Simulation summary

Calculations on triclinic CdCu2Ga2S6Zn (space group P1, no. 1) (+1.2% isotropic strain within the (001) plane) with DFT (LDA) yield a hole effective mass (harmonic mean over directions) of 0.352 mₑ.

With DFT-r2SCAN, we obtain for Cs2Na2HfS4 (space group C222) a hole effective mass (harmonic mean over directions) of 1.840 mₑ.